First-principles data

Task: estimate the Vashishta (force field) result for WZ indium phosphide (0.5 GPa).
Answer: lowest optical phonon frequency at Γ (imaginary shown as negative) 76.63 cm^-1

Q: What does DFT-PBEsol give for a 2D form of potassium bromide?
A: The lowest optical phonon frequency at Γ (imaginary shown as negative) is 32.66 cm^-1.

Q: What does DFT-r2SCAN give for GaAl4PAs4 in R3m (+2% biaxial strain in the (0001) plane, other dimensions held)?
A: The lowest optical phonon frequency at Γ (imaginary shown as negative) is 53.78 cm^-1, the mean high-frequency relative permittivity is 8.791 and the directionally averaged long-wavelength refractive index is 2.965.

Q: What does r2SCAN+D3(BJ)-ATM give for PTaBr8 in P2/m?
A: The lowest optical phonon frequency at Γ (imaginary shown as negative) is -106.2 cm^-1.